With rev-vdW-DF2//r2SCAN+rVV10, we obtain for the reaction Sr* + PMe3(g) → Sr(PMe3)* at a top Sr atom (originally bonded to 7 F) on SrF2 (111) (surface area of 1.29 nm² per cell) (remark: not checked against measurements) a reaction energy ΔE for taking up the ligand of -0.48 eV.
Calculations on the reaction Ba* + F* + SiH4(g) → BaH* + SiH3F(g) at a top Ba atom (originally bonded to 7 F) on BaF2 (111) (surface area of 1.48 nm² per cell) with r2SCAN+rVV10 (remark: not checked against measurements) yield a reaction energy ΔE for taking up the ligand of 1.35 eV.
With ωB97M-V//r2SCAN+rVV10, we obtain for the reaction Sn* + NMe3(g) → Sn(NMe3)* at a top Sn atom (originally bonded to 5 O and 1 F) on fluorinated (110) face of rutile-phase SnO2 carrying 9.3 fluorine atoms per square nanometer (surface area of 1.29 nm² per cell) (remark: not checked against measurements; a state may be metastable; sensitive to the slab's thickness) a reaction energy ΔE for taking up the ligand of -0.47 eV.
Calculations on the reaction LaCl3* + pyridine(g) → LaCl3(py)* (py = pyridine) at a top La atom (originally bonded to 6 O) on pristine hexagonal La2O3(0001) (surface area of 1.20 nm² per cell) with RPBE//r2SCAN+rVV10 (remark: not checked against measurements; a state may be metastable) yield a reaction energy ΔE for taking up the ligand of 0.68 eV.
With ωB97M-V//r2SCAN+rVV10, we obtain for the reaction Ga* + Hdmae(g) → Ga(dmae)* + H* (on O) (dmae = 2-dimethylaminoethoxide) at a top Ga atom (originally bonded to 3 O) on bare β-Ga2O3(010) (1.37 nm² cell) (remark: not checked against measurements; the surface is metastable, as it has a lower form) a reaction energy ΔE for taking up the ligand of -4.33 eV.
With r2SCAN+rVV10, we obtain for the reaction GaBr2* + F* + HBr(g) → GaBr3* + HF(g) at a top Ga atom (originally bonded to 6 F) on GaF3(01-12) (6-fold coordinated site) (surface area of 2.01 nm² per cell) (remark: not checked against measurements; a state may be metastable) a reaction energy ΔE for taking up the ligand of 0.72 eV.
Calculations on the reaction Co(N2H4)* + N2H4(g) → Co(N2H4)2* at a top Co atom (originally bonded to 5 Cl) on CoCl2 (10-14) (surface area of 1.49 nm² per cell) with rev-vdW-DF2//r2SCAN+rVV10 (remark: not checked against measurements; its electronic state is in doubt) yield a reaction energy ΔE for taking up the ligand of -1.58 eV.
With RPBE//r2SCAN+rVV10, we obtain for the reaction Pb(C2H5)* + F* + Zn(C2H5)2(g) → Pb(C2H5)2* + ZnF(C2H5)(g) at a top Pb atom (originally bonded to 7 F) on β-PbF2(111) surface (surface area of 1.35 nm² per cell) (remark: not checked against measurements; a state may be metastable; includes a rearrangement of the surface; may include a rearrangement of the surface) a reaction energy ΔE for taking up the ligand of 0.51 eV.
With HSE06-D3(BJ)//r2SCAN+rVV10, we obtain for the reaction Hf(OCH3)* + F* + Si(CH3)3(OCH3)(g) → Hf(OCH3)2* + SiF(CH3)3(g) at the added Hf atom (originally bonded to 6 F) on HfF4(100) with an extra HfF4 formula unit (surface area of 1.52 nm² per cell) (remark: not checked against measurements) a reaction energy ΔE for taking up the ligand of -0.47 eV.
With HSE06-D3(BJ)//r2SCAN+rVV10, we obtain for the reaction Al(OH)* + F* + H2O(g) → Al(OH)2* + HF(g) at a top Al atom (originally bonded to 5 F) on fivefold-coordinated site on the α-AlF3 (01-12) surface (surface area of 1.92 nm² per cell) (remark: not checked against measurements) a reaction energy ΔE for taking up the ligand of 0.18 eV.
With ωB97M-V//r2SCAN+rVV10, we obtain for the reaction Ti(CF3COO)* + CF3COOH(g) → Ti(CF3COO)2* + H* (on O) at a top Ti atom (originally bonded to 5 O) on bare TiO2 anatase (101) (surface area of 1.55 nm² per cell) (remark: not checked against measurements; a state may be metastable) a reaction energy ΔE for taking up the ligand of -0.90 eV.
With HSE06-D3(BJ)//r2SCAN+rVV10, we obtain for the reaction InCl3* + PMe3(g) → InCl3(PMe3)* at a top In atom (originally bonded to 5 O) on clean In2O3(111) slab with the bixbyite structure (surface area of 1.78 nm² per cell) (remark: not checked against measurements; a state may be metastable; the last uptake includes an O atom's return to its site) a reaction energy ΔE for taking up the ligand of -1.35 eV.
Calculations on the reaction Sc* + F* + Ga(NMe2)3(g) → Sc(NMe2)* + GaF(NMe2)2(g) at a top Sc atom (originally bonded to 6 F) on ScF3(100) (6-fold coordinated site) (surface area of 1.62 nm² per cell) with RPBE//r2SCAN+rVV10 (remark: not checked against measurements) yield a reaction energy ΔE for taking up the ligand of 0.83 eV.
Calculations on the reaction La(Me2amd)2* + Cl* + H(Me2amd)(g) → La(Me2amd)3* + HCl(g) (Me2amd = N,N'-dimethylacetamidinate) at a top La atom (originally bonded to 8 Cl) on LaCl3 (10-10) (surface area of 1.96 nm² per cell) with HSE06-D3(BJ)//r2SCAN+rVV10 (remark: not checked against measurements; a state may be metastable) yield a reaction energy ΔE for taking up the ligand of 1.40 eV.
With RPBE//r2SCAN+rVV10, we obtain for the reaction Zn* + F* + Si(CH3)3(OCH3)(g) → Zn(OCH3)* + SiF(CH3)3(g) at the added Zn atom (originally bonded to 5 F) on ZnF2(110) with one added ZnF2 unit (1.65 nm² cell) (remark: not checked against measurements) a reaction energy ΔE for taking up the ligand of -0.27 eV.
Calculations on the reaction Ga* + Cl* + CH3SH(g) → Ga(SCH3)* + HCl(g) at a top Ga atom (originally bonded to 3 N and 2 Cl) on GaN(0001) with 3 Cl per 4 outermost Ga atoms (surface area of 1.05 nm² per cell) with HSE06-D3(BJ)//r2SCAN+rVV10 (remark: not checked against measurements; the polar slab has an unscreened field) yield a reaction energy ΔE for taking up the ligand of -0.19 eV.
Calculations on the reaction Mg* + F* + CH4(g) → Mg(CH3)* + HF(g) at a top Mg atom (originally bonded to 3 O and 3 F) on fluorinated MgO(111), with 13.1 F per nm² (surface area of 1.22 nm² per cell) with ωB97M-V//r2SCAN+rVV10 (remark: not checked against measurements) yield a reaction energy ΔE for taking up the ligand of 3.09 eV.
With ωB97M-V//r2SCAN+rVV10, we obtain for the reaction CrCl* + F* + SiCl4(g) → CrCl2* + SiFCl3(g) at a top Cr atom (originally bonded to 5 F) on CrF3(01-12) at its fivefold site (1.27 nm² cell) (remark: not checked against measurements; a state may be metastable) a reaction energy ΔE for taking up the ligand of -0.29 eV.
With RPBE//r2SCAN+rVV10, we obtain for the reaction Mn* + Cl* + NH3(g) → Mn(NH2)* + HCl(g) at a top Mn atom (originally bonded to 5 Cl) on MnCl2(10-14) (1.58 nm² cell) (remark: not checked against measurements) a reaction energy ΔE for taking up the ligand of 0.89 eV.
With RPBE//r2SCAN+rVV10, we obtain for the reaction Li* + F* + iPrOH(g) → Li(OiPr)* + HF(g) at a top Li atom (originally bonded to 5 F) on LiF (100) (surface area of 1.18 nm² per cell) (remark: not checked against measurements) a reaction energy ΔE for taking up the ligand of 1.50 eV.
Calculations on the reaction Hf(acac)* + F* + Hacac(g) → Hf(acac)2* + HF(g) at a top Hf atom (originally bonded to 6 F) on amorphous HfOF2 (surface area of 1.39 nm² per cell) with RPBE//r2SCAN+rVV10 (remark: not checked against measurements; a state may be metastable; one site of one small amorphous model) yield a reaction energy ΔE for taking up the ligand of 1.10 eV.